Relaxed structures from a DFT study of these cases:
- N on O's site with added F near the interface of amorphous Al2O3 on amorphous InGaZnO4
- N on O's site near the interface of amorphous Al2O3 on amorphous InGaZnO4

They can include metastable forms and reference structures, such as a clean host or a free molecule. Learned potentials proposed many of the starting structures, and made any amorphous part.

A periodic cell (Al52FGa20In20NO157Zn20, charge +2), relaxed in HSE06:
271
Lattice="11 0 0 0 11 0 0 0 25.6374" pbc="T T T"
O 0.256 9.902 0.214
Ga 8.288 3.765 0.275
O 7.561 9.483 0.276
In 2.571 3.967 0.443
Zn 6.837 0.244 0.603
Zn 3.502 0.631 0.67
O 5.688 7.233 0.704
Ga 5.682 5.321 1.038
In 10.911 6.14 1.013
In 3.555 7.503 1.093
O 1.38 7.698 1.147
In 9.406 9.097 1.058
O 5.82 3.226 1.157
O 8.979 5.308 1.154
O 3.826 5.382 1.338
O 9.061 2.679 1.567
Zn 10.977 2.856 1.565
O 3.356 9.905 1.618
O 0.371 0.933 1.676
O 2.95 2.253 1.714
Zn 1.487 9.666 1.762
O 0.943 4.48 2.092
O 5.844 0.34 2.334
O 9.787 7.517 2.484
Ga 5.862 2.146 2.575
O 8.899 10.416 2.697
O 6.411 5.563 2.816
Zn 8.512 5.876 2.968
Ga 10.461 0.272 3.114
O 4.249 7.728 3.105
In 4.419 9.901 3.386
Ga 2.863 2.169 3.523
Zn 8.907 2.854 3.457
O 0.592 9.733 3.514
Ga 1.536 4.906 3.746
O 4.631 2.799 3.845
O 7.189 2.132 3.886
Ga 10.874 7.972 3.891
Zn 4.989 4.784 3.953
O 1.165 6.676 4.009
In 6.116 7.334 4.098
O 3.107 0.501 4.304
O 6.185 9.374 4.332
In 7.536 10.973 4.298
O 10.118 1.505 4.368
O 1.625 3.17 4.542
O 9.564 4.378 4.475
O 3.201 5.22 4.641
Zn 3.005 7.219 4.57
O 8.019 6.857 4.811
Zn 1.745 10.254 5.057
O 3.228 8.995 5.279
Ga 5.82 2.572 5.425
O 6.233 4.335 5.474
Zn 10.779 3.006 5.55
O 10.489 8.26 5.619
O 6.137 0.824 5.784
In 8.309 5.064 5.947
O 5.108 6.761 5.902
Zn 4.008 0.613 6.068
O 8.511 10.345 6.093
O 4.073 2.485 6.505
In 2.786 4.182 6.458
In 8.607 8.219 6.573
O 0.924 10.443 6.766
In 4.589 8.447 6.897
O 0.827 4.249 7.085
Ga 0.548 8.658 7.094
O 9.908 2.323 7.19
Zn 5.668 5.364 7.311
In 10.077 0.204 7.393
O 9.337 6.316 7.363
O 4.576 10.444 7.372
O 1.652 7.309 7.53
O 6.798 8.634 7.562
In 6.734 10.846 7.63
O 7.459 4.389 7.715
Zn 0.22 5.957 7.969
O 4.05 4.496 8.056
O 10.103 8.902 8.278
O 6.118 1.914 8.505
Ga 4.388 2.609 8.511
In 8.139 2.601 8.559
O 8.469 0.412 8.659
In 0.222 3.017 8.845
O 4.174 8.472 8.944
Zn 8.311 5.638 9.018
O 3.344 1.1 9.07
O 5.921 6.139 9.155
Zn 2.342 7.629 9.339
Ga 4.211 10.399 9.3
O 10.994 0.951 9.385
O 9.482 4.019 9.549
In 6.341 8.212 9.632
O 6.045 10.443 9.678
O 1.709 3.845 9.929
O 0.251 6.636 9.946
Zn 1.716 0.336 10.046
Ga 9.983 8 9.96
O 8.265 7.242 10.139
Ga 4.634 5.236 10.163
O 4.531 3.351 10.312
O 1.951 9.342 10.367
Zn 6.169 1.392 10.523
O 8.021 2.009 10.634
O 3.096 6.341 10.569
In 9.317 0.289 10.743
Ga 2.884 2.973 11.145
O 10.059 9.346 11.212
O 3.787 10.269 11.212
N 2.913 9.207 11.412
In 1.215 5.337 11.498
O 2.022 1.454 11.572
In 9.084 3.401 11.631
O 5.798 8.352 11.674
Ga 4.146 7.446 11.797
O 5.284 5.852 11.869
F 7.754 10.467 11.871
Zn 7.247 6.591 11.997
O 5.393 1.221 12.245
O 10.927 3.772 12.231
Zn 5.712 10.268 12.267
O 2.808 4.234 12.452
O 8.016 4.888 12.465
O 10.104 1.042 12.609
Ga 0.906 1.313 12.976
Ga 9.782 8.981 13.007
O 8.28 7.842 13.217
Ga 2.202 9.158 13.281
Zn 4.332 4.875 13.367
O 3.314 7.526 13.408
O 0.489 8.324 13.474
O 0.623 5.698 13.572
Ga 5.994 2.103 13.68
O 7.847 2.351 13.777
O 1.499 10.814 13.859
O 5.866 3.902 14.028
Al 0.057 4.101 14.046
Al 7.724 4.216 14.076
O 6.293 10.147 14.206
O 0.912 2.562 14.271
Ga 7.088 8.538 14.382
O 9.423 9.963 14.544
In 9.259 1.095 14.706
Al 0.588 7.019 14.666
O 9.425 4.048 14.829
O 7.399 5.688 15.087
O 3.058 9.29 15.075
Al 3.635 7.583 15.243
O 4.087 5.756 15.266
O 5.675 7.644 15.338
O 5.338 1.526 15.364
Al 1.913 10.512 15.588
Al 6.146 0.004 15.737
O 1.968 6.844 15.699
O 10.152 7.302 15.68
O 3.049 3.453 15.791
Al 5.758 5.756 15.848
Al 1.368 2.58 16.018
O 0.67 4.336 16.017
Al 2.444 5.111 16.038
Al 9.812 9.06 16.043
Al 8.605 6.514 16.097
O 7.817 0.365 16.221
O 8.026 8.332 16.186
O 2.207 1.061 16.271
O 10.457 1.948 16.346
O 0.433 9.757 16.327
Al 4.574 2.824 16.381
Al 9.768 3.627 16.625
O 5.686 4.184 16.797
O 5.492 9.823 16.864
Al 6.37 8.226 17.022
O 8.028 2.889 17.222
O 8.905 5.192 17.231
O 3.961 7.724 17.313
O 6.658 6.428 17.416
Al 7.231 4.395 17.638
O 2.681 10.242 17.685
Al 7.891 1.231 17.756
O 2.498 5.271 17.816
O 4.271 1.987 17.894
Al 4.12 9.379 17.857
O 1.496 2.622 18.025
Al 0.947 9.65 18.031
Al 2.612 1.121 18.101
Al 2.702 6.932 18.311
O 10.305 3.56 18.46
O 1.341 8.018 18.526
O 10.123 9.142 18.469
O 6.478 0.616 18.64
Al 1.143 4.356 18.601
O 9.308 0.886 18.741
Al 10.872 1.85 18.669
O 6.739 8.539 18.745
O 0.818 0.244 18.827
O 0.113 5.795 18.884
Al 9.448 5.095 19.18
Al 7.197 6.821 19.189
Al 10.679 7.492 19.24
O 8.936 6.885 19.311
Al 5.094 1.582 19.44
O 7.433 4.8 19.353
O 4.529 9.409 19.632
Al 9.461 10.355 19.612
Al 6.361 10.04 19.774
O 3.314 0.957 19.856
O 3.428 6.798 19.928
O 1.88 4.276 20.309
O 0.437 1.95 20.446
O 5.928 6.451 20.385
O 5.944 2.868 20.45
O 7.978 10.232 20.486
Al 0.954 0.226 20.699
Al 4.815 7.828 20.733
Al 6.128 4.681 20.793
O 5.546 0.422 20.863
O 9.741 4.757 20.912
O 2.072 9.804 20.853
Al 3.743 10.557 20.911
Al 2.926 5.524 21.034
O 0.09 7.535 20.971
O 10.428 10.384 21.048
Al 1.297 3.046 21.444
O 6.163 8.857 21.464
O 4.349 4.639 21.656
Al 1.655 8.201 21.745
Al 6.569 1.723 21.788
Al 0.022 5.833 21.762
O 3.589 8.225 22.026
O 1.782 6.304 22.126
Al 7.574 9.673 22.107
O 8.239 2.387 22.23
O 7.17 4.893 22.309
Al 8.86 4.231 22.362
O 0.967 0.487 22.525
O 2.665 2.491 22.501
O 0.391 3.993 22.59
O 3.847 10.967 22.732
Al 10.588 10.253 22.833
Al 4.121 3.404 22.899
O 6.982 0.155 23.002
O 9.034 9.111 22.968
O 5.586 2.434 23.118
O 9.764 5.975 23.06
Al 2.442 0.874 23.281
O 0.748 8.872 23.259
Al 4.135 7.945 23.65
Al 6.58 5.795 23.714
O 5.031 6.487 23.712
Al 9.263 7.499 23.725
Al 5.329 10.862 23.697
Al 8.656 1.724 23.833
O 9.964 0.543 24.166
O 9.293 3.566 24.199
O 7.582 7.194 24.215
Al 0.086 3.918 24.276
O 5.353 9.17 24.259
O 4.049 3.499 24.678
O 2.823 8.083 24.8
O 2.128 0.545 24.947
Al 5.698 2.655 24.999
Al 1.035 8.411 24.983
O 6.7 4.65 25.115
O 5.153 0.837 25.202
O 7.473 1.973 25.156
O 0.993 5.132 25.155
O 10.254 7.678 25.203
Al 6.534 8.239 25.203
O 0.574 2.576 25.303
Al 0.409 0.74 25.443

A periodic cell (Al52FGa20In20NO157Zn20, charge -1, net moment 1 μB), relaxed in HSE06:
271
Lattice="11 0 0 0 11 0 0 0 25.6374" pbc="T T T"
O 7.581 9.463 0.228
O 0.268 9.905 0.243
Ga 8.312 3.759 0.312
In 2.587 3.952 0.48
Zn 6.911 0.226 0.648
Zn 3.563 0.532 0.663
O 5.714 7.194 0.716
Ga 5.69 5.303 1.087
O 8.971 5.333 1.107
In 3.572 7.501 1.088
O 1.375 7.701 1.147
In 9.404 9.069 1.064
O 5.845 3.222 1.182
In 10.94 6.131 1.157
O 3.835 5.384 1.298
O 3.06 2.207 1.615
O 9.099 2.686 1.611
Zn 0.007 2.885 1.627
O 3.337 9.795 1.577
O 0.398 0.955 1.731
Zn 1.461 9.633 1.839
O 0.915 4.49 2.187
O 5.8 0.288 2.308
O 8.799 10.572 2.47
Ga 5.811 2.104 2.574
O 9.648 7.54 2.551
O 6.365 5.546 2.885
Zn 8.43 5.812 2.965
Ga 10.362 0.29 3.08
O 4.245 7.673 3.104
Ga 2.837 2.022 3.41
Zn 8.838 2.857 3.511
O 0.401 9.724 3.499
In 4.259 9.859 3.458
O 7.162 2.037 3.825
O 1.047 6.717 3.774
O 4.588 2.663 3.874
Zn 4.976 4.664 3.995
Ga 1.346 4.865 3.972
Ga 10.733 7.99 3.986
O 2.902 0.344 4.077
In 7.357 10.889 4.119
O 1.615 2.989 4.325
O 9.28 4.539 4.274
Zn 2.862 7.12 4.343
In 5.984 7.306 4.306
O 6.022 9.353 4.35
O 10.091 1.45 4.476
O 3.193 5.167 4.592
O 7.861 6.885 5.028
Zn 1.62 10.232 5.027
O 2.969 8.863 5.151
Ga 5.651 2.385 5.513
O 6.145 4.181 5.547
O 8.722 10.042 5.469
Zn 0.102 2.923 5.639
O 10.603 8.123 5.788
O 6.42 0.797 5.888
O 0.833 4.865 5.883
In 8.205 4.976 5.965
O 4.999 6.845 6.143
In 2.761 4.04 6.402
In 9.709 0.523 6.472
O 4.084 2.333 6.593
In 8.6 8.23 6.611
Zn 0.235 6.491 6.692
O 0.73 10.72 6.676
O 9.685 2.595 7.015
In 3.854 8.343 6.975
Zn 2.683 0.922 7.211
O 1.45 2.502 7.152
O 9.363 6.263 7.329
Zn 5.629 5.445 7.42
O 4.012 10.417 7.425
O 1.716 7.613 7.56
O 6.896 8.801 7.719
In 6.232 10.832 7.684
O 7.396 4.433 7.823
Ga 0.72 9.204 7.769
O 3.984 4.523 8.028
O 8.35 0.408 8.091
In 8.064 2.534 8.519
Ga 4.391 2.717 8.532
O 6.05 1.89 8.604
O 10.049 8.94 8.559
In 0.202 2.953 8.767
Zn 8.609 5.476 9.001
O 4.109 8.298 9.08
O 3.216 1.298 9.195
O 1.799 9.749 9.203
O 5.947 6.192 9.335
Ga 3.709 10.18 9.405
Zn 2.264 7.495 9.523
O 10.801 1.084 9.575
O 9.454 3.757 9.637
In 6.249 8.257 9.654
O 5.538 10.449 9.762
In 9.225 10.808 9.943
O 1.648 3.83 9.961
Zn 1.471 0.407 10.113
Ga 10.087 7.887 10.147
Ga 4.751 5.248 10.338
O 8.535 6.902 10.286
O 4.562 3.41 10.352
O 0.573 6.846 10.37
Zn 6.101 1.226 10.533
F 7.741 9.473 10.541
O 8.041 1.512 10.562
O 3.253 6.358 10.817
Ga 2.881 2.883 11.041
O 10.19 9.398 11.277
In 1.181 5.189 11.549
N 3.225 9.853 11.51
O 2.107 1.336 11.654
In 9.209 2.776 11.702
Zn 7.798 6.246 11.976
O 5.688 8.452 12.026
O 5.461 5.752 12.099
Ga 4.318 7.211 12.097
O 5.249 1.262 12.251
O 10.981 3.556 12.302
O 2.828 4.09 12.45
O 8.17 4.465 12.42
Zn 4.923 10.371 12.383
O 10.122 1.022 12.811
Ga 2.093 9.19 12.889
Ga 0.926 1.297 13.015
Ga 9.793 9.005 13.021
O 8.283 7.842 13.136
Zn 4.351 4.592 13.404
O 0.527 8.262 13.374
O 3.253 7.765 13.455
O 0.594 5.571 13.58
Ga 5.997 1.977 13.712
Ga 6.657 8.467 13.72
O 7.831 2.146 13.795
O 1.588 10.7 13.851
O 6.276 10.231 14.038
O 5.926 3.775 14.087
Al 0.105 3.952 14.088
Al 7.796 4.019 14.077
O 1.026 2.452 14.384
Al 0.63 6.954 14.575
O 9.544 9.935 14.57
In 9.364 1.074 14.809
O 9.475 3.776 14.862
O 7.503 5.579 15.008
O 4.136 5.705 15.18
O 5.747 7.612 15.18
Al 3.633 7.503 15.252
O 5.372 1.439 15.417
O 3.233 9.303 15.501
O 1.996 6.764 15.617
O 10.206 7.22 15.558
Al 1.872 10.44 15.566
Al 6.291 10.945 15.654
O 3.117 3.396 15.844
Al 5.84 5.702 15.752
O 0.718 4.262 16.043
Al 9.859 8.957 16.012
Al 1.452 2.498 16.13
Al 2.469 5.053 16.066
Al 8.635 6.499 16.067
O 7.91 0.326 16.232
O 2.247 0.928 16.355
Al 4.642 2.762 16.442
O 8.217 8.263 16.352
O 0.485 9.659 16.4
O 10.554 1.874 16.503
Al 9.836 3.573 16.683
O 5.745 4.15 16.772
O 5.632 9.768 16.759
Al 6.538 8.218 16.962
Al 3.984 9.352 17.123
O 8.079 2.841 17.24
O 8.969 5.152 17.184
O 4.026 7.602 17.23
O 6.719 6.394 17.319
Al 7.295 4.376 17.611
Al 7.935 1.186 17.781
O 2.537 5.263 17.83
O 4.303 1.957 17.956
O 2.794 10.182 17.976
O 1.571 2.594 18.068
Al 1.028 9.602 18.145
Al 2.662 1.039 18.221
Al 2.826 6.915 18.373
O 10.343 3.524 18.5
O 1.405 7.928 18.517
O 6.498 0.583 18.604
O 10.248 9.114 18.633
Al 10.898 1.803 18.672
Al 1.205 4.326 18.66
O 6.794 8.504 18.709
O 9.321 0.824 18.801
O 0.869 0.24 18.862
O 0.15 5.741 18.928
Al 9.481 5.059 19.221
Al 7.241 6.808 19.162
O 7.493 4.779 19.321
O 8.984 6.844 19.308
Al 10.741 7.444 19.282
Al 5.136 1.553 19.503
Al 6.352 10.034 19.669
Al 9.453 10.292 19.692
O 4.669 9.341 19.841
O 3.373 0.945 19.956
O 3.494 6.748 19.981
O 5.974 6.415 20.344
O 1.933 4.243 20.351
O 0.465 1.942 20.468
O 6 2.865 20.457
O 7.939 10.067 20.492
Al 0.951 0.213 20.752
Al 6.166 4.668 20.806
Al 4.899 7.817 20.831
O 5.671 0.421 20.877
O 2.044 9.766 20.865
Al 3.751 10.456 20.919
O 9.769 4.723 20.953
O 0.127 7.492 21.012
Al 2.967 5.502 21.088
O 10.396 10.431 21.127
Al 1.331 3.016 21.491
O 4.394 4.612 21.678
Al 6.615 1.699 21.822
Al 0.053 5.796 21.817
Al 1.677 8.173 21.805
O 6.222 8.616 21.797
O 3.571 8.194 22.068
O 1.807 6.263 22.17
Al 7.582 9.594 22.161
O 8.277 2.364 22.256
O 7.198 4.883 22.322
Al 8.881 4.215 22.41
O 2.708 2.466 22.525
O 1.008 0.474 22.554
O 0.435 3.976 22.637
O 3.895 10.93 22.731
Al 4.162 3.383 22.929
Al 10.603 10.242 22.902
O 7.024 0.116 23.035
O 9.073 9.081 23.013
O 5.635 2.431 23.131
O 9.784 5.952 23.093
Al 2.495 0.843 23.301
O 0.767 8.861 23.295
Al 6.588 5.773 23.74
O 5.032 6.446 23.719
Al 4.155 7.918 23.677
Al 5.37 10.812 23.724
Al 9.275 7.469 23.78
Al 8.688 1.709 23.869
O 9.997 0.536 24.194
O 9.319 3.547 24.213
Al 0.106 3.914 24.329
O 7.597 7.154 24.253
O 5.313 9.15 24.359
O 4.074 3.483 24.691
O 2.818 8.025 24.796
O 2.155 0.517 24.957
Al 5.726 2.652 25.026
Al 1.042 8.388 25.03
O 6.705 4.608 25.119
O 5.199 0.823 25.198
O 7.51 1.961 25.189
O 0.993 5.121 25.225
O 10.27 7.657 25.241
Al 6.543 8.21 25.225
O 0.591 2.56 25.337
Al 0.449 0.735 25.497

A periodic cell (Al52FGa20In20NO157Zn20, charge -2), relaxed in HSE06:
271
Lattice="11 0 0 0 11 0 0 0 25.6374" pbc="T T T"
O 7.576 9.46 0.219
O 0.264 9.902 0.235
Ga 8.302 3.754 0.316
In 2.574 3.945 0.476
Zn 6.901 0.22 0.646
Zn 3.559 0.529 0.66
O 5.708 7.192 0.716
Ga 5.678 5.298 1.079
O 8.959 5.329 1.107
In 3.56 7.497 1.082
O 1.366 7.699 1.139
In 9.4 9.069 1.056
O 5.834 3.212 1.177
In 10.93 6.128 1.156
O 3.825 5.381 1.279
O 3.049 2.204 1.608
O 9.086 2.683 1.614
Zn 10.994 2.877 1.634
O 3.327 9.787 1.558
O 0.38 0.947 1.729
Zn 1.453 9.631 1.842
O 0.904 4.484 2.18
O 5.771 0.281 2.288
O 9.652 7.534 2.528
O 8.792 10.561 2.467
Ga 5.801 2.092 2.57
O 6.354 5.537 2.868
Zn 8.426 5.805 2.976
Ga 10.355 0.274 3.09
O 4.23 7.672 3.093
Ga 2.831 2.018 3.406
In 4.245 9.857 3.442
Zn 8.832 2.845 3.522
O 0.403 9.719 3.501
O 7.16 2.005 3.808
O 1.055 6.714 3.752
O 4.582 2.646 3.872
O 2.878 0.331 4.048
Zn 4.976 4.652 4.003
Ga 1.336 4.864 3.97
Ga 10.733 7.98 3.968
In 7.351 10.88 4.135
O 1.606 2.989 4.312
O 9.279 4.53 4.273
In 5.987 7.298 4.266
O 6.01 9.347 4.333
Zn 2.863 7.115 4.354
O 10.083 1.442 4.477
O 3.19 5.162 4.577
O 7.863 6.872 4.986
O 2.963 8.87 5.145
Zn 1.615 10.254 5.063
Ga 5.665 2.377 5.516
O 6.183 4.157 5.495
O 8.724 10.041 5.459
Zn 0.105 2.899 5.64
O 10.561 8.078 5.754
O 6.417 0.781 5.903
O 0.824 4.866 5.881
In 8.194 4.966 5.967
O 5.024 6.864 6.107
In 2.755 4.027 6.39
In 9.695 0.518 6.497
O 4.122 2.37 6.607
In 8.586 8.229 6.585
Zn 0.197 6.49 6.695
O 0.674 10.682 6.679
In 3.913 8.4 6.935
O 9.673 2.612 7.006
O 1.451 2.48 7.134
O 9.318 6.273 7.343
Zn 2.78 0.97 7.352
Zn 5.627 5.54 7.468
O 4.014 10.435 7.49
O 1.677 7.617 7.564
O 6.91 8.808 7.726
In 6.187 10.84 7.729
O 7.356 4.433 7.814
Ga 0.751 9.234 7.846
O 3.972 4.613 7.967
O 8.35 0.414 8.112
In 8.062 2.542 8.527
Ga 4.469 2.867 8.54
O 6.05 1.885 8.622
O 10.077 8.964 8.604
In 0.207 3.018 8.755
Zn 8.531 5.51 9.029
O 4.144 8.108 8.98
O 1.857 9.877 9.192
O 3.197 1.648 9.259
O 6.035 6.186 9.374
Zn 2.275 7.173 9.39
O 10.84 1.138 9.555
O 9.432 3.799 9.622
Ga 3.698 9.812 9.632
In 6.409 8.239 9.701
O 5.487 10.386 9.785
O 1.632 3.921 9.936
In 9.299 10.856 9.968
Zn 1.569 0.539 10.056
Ga 10.093 7.891 10.177
O 8.473 6.986 10.295
O 4.676 3.527 10.355
O 0.546 6.804 10.36
Zn 6.102 1.194 10.53
Ga 4.829 5.341 10.467
O 8.047 1.542 10.563
F 7.772 9.612 10.551
O 3.245 6.324 10.819
Ga 2.932 2.903 10.922
O 10.207 9.395 11.308
N 3.375 9.377 11.523
O 2.126 1.385 11.649
In 1.237 5.196 11.594
In 9.198 2.833 11.688
Zn 7.631 6.287 11.993
Ga 4.193 7.568 11.953
O 5.877 8.466 12.005
O 5.442 5.964 12.148
O 5.241 1.222 12.24
O 10.958 3.61 12.307
Zn 4.923 10.33 12.347
O 2.879 4.059 12.403
O 8.143 4.508 12.412
O 10.126 1.06 12.797
Ga 2.098 9.139 12.861
Ga 0.944 1.296 12.993
Ga 9.8 8.978 13.044
O 8.322 7.807 13.204
Zn 4.349 4.744 13.352
O 0.523 8.241 13.4
O 3.215 7.667 13.523
Ga 5.955 2.008 13.685
O 0.696 5.543 13.65
Ga 6.68 8.46 13.731
O 7.8 2.165 13.792
O 1.603 10.68 13.808
O 5.897 3.81 14.04
Al 0.1 3.946 14.087
Al 7.777 4.029 14.062
O 6.278 10.218 14.055
O 1.007 2.44 14.387
Al 0.668 6.953 14.61
O 9.556 9.947 14.578
In 9.351 1.087 14.783
O 9.471 3.778 14.859
O 7.499 5.562 15.031
O 4.122 5.689 15.228
O 5.76 7.602 15.208
Al 3.625 7.486 15.266
O 5.361 1.452 15.4
O 3.233 9.301 15.511
Al 1.867 10.429 15.526
O 10.22 7.214 15.57
Al 6.284 10.957 15.644
O 1.99 6.769 15.712
Al 5.831 5.694 15.757
O 3.095 3.38 15.862
Al 9.862 8.953 16.01
Al 1.441 2.482 16.132
O 0.703 4.241 16.094
Al 2.468 5.043 16.086
Al 8.647 6.496 16.056
O 7.903 0.343 16.222
O 2.232 0.904 16.351
Al 4.632 2.76 16.434
O 8.22 8.253 16.359
O 0.496 9.648 16.393
O 10.545 1.865 16.515
Al 9.847 3.578 16.682
O 5.746 4.134 16.769
O 5.634 9.782 16.767
Al 6.526 8.21 16.945
Al 3.985 9.359 17.118
O 8.086 2.851 17.246
O 8.977 5.158 17.192
O 6.713 6.379 17.336
O 4.042 7.612 17.252
Al 7.295 4.386 17.603
Al 7.939 1.194 17.77
O 4.301 1.945 17.95
O 2.548 5.245 17.855
O 2.808 10.178 18.003
O 1.569 2.574 18.076
Al 1.036 9.596 18.133
Al 2.661 1.029 18.216
Al 2.827 6.912 18.366
O 10.344 3.518 18.51
O 1.407 7.926 18.529
O 6.503 0.593 18.603
O 10.246 9.108 18.624
Al 10.893 1.792 18.66
Al 1.196 4.315 18.651
O 6.791 8.505 18.697
O 9.313 0.816 18.802
O 0.862 0.226 18.863
O 0.149 5.738 18.932
Al 9.477 5.057 19.215
Al 7.237 6.809 19.151
O 7.492 4.772 19.322
O 8.98 6.843 19.316
Al 10.739 7.441 19.278
Al 5.134 1.555 19.497
Al 6.353 10.04 19.641
Al 9.447 10.281 19.685
O 4.682 9.339 19.861
O 3.374 0.948 19.958
O 3.492 6.748 19.983
O 5.976 6.417 20.343
O 1.921 4.235 20.351
O 0.455 1.93 20.468
O 5.994 2.867 20.456
O 7.929 10.046 20.488
Al 0.942 0.204 20.748
Al 6.17 4.669 20.796
Al 4.9 7.812 20.838
O 5.674 0.423 20.872
O 2.045 9.765 20.871
Al 3.749 10.458 20.915
O 9.763 4.721 20.95
O 0.121 7.492 21.011
Al 2.959 5.496 21.078
O 10.387 10.421 21.125
Al 1.319 3.008 21.486
O 4.388 4.611 21.674
Al 6.61 1.7 21.817
Al 0.046 5.793 21.808
Al 1.675 8.168 21.802
O 6.214 8.59 21.838
O 3.565 8.183 22.071
O 1.799 6.253 22.164
Al 7.571 9.584 22.159
O 8.272 2.36 22.254
O 7.195 4.88 22.32
Al 8.879 4.212 22.407
O 2.7 2.461 22.521
O 0.999 0.466 22.552
O 0.42 3.962 22.635
O 3.892 10.927 22.728
Al 4.154 3.38 22.922
Al 10.596 10.236 22.899
O 7.018 0.11 23.032
O 9.066 9.076 23.011
O 5.63 2.432 23.127
O 9.779 5.947 23.088
Al 2.488 0.838 23.296
O 0.761 8.855 23.292
Al 6.583 5.767 23.737
O 5.027 6.438 23.729
Al 4.153 7.912 23.676
Al 5.365 10.804 23.721
Al 9.268 7.464 23.776
Al 8.679 1.705 23.868
O 9.989 0.532 24.191
O 9.308 3.543 24.213
Al 0.095 3.909 24.328
O 7.593 7.146 24.256
O 5.301 9.147 24.369
O 4.064 3.477 24.684
O 2.81 8.017 24.788
O 2.147 0.519 24.954
Al 5.717 2.647 25.021
Al 1.036 8.383 25.026
O 6.697 4.6 25.115
O 5.19 0.821 25.189
O 7.501 1.954 25.186
O 0.982 5.118 25.219
O 10.264 7.654 25.234
Al 6.537 8.205 25.223
O 0.579 2.557 25.338
Al 0.442 0.731 25.498
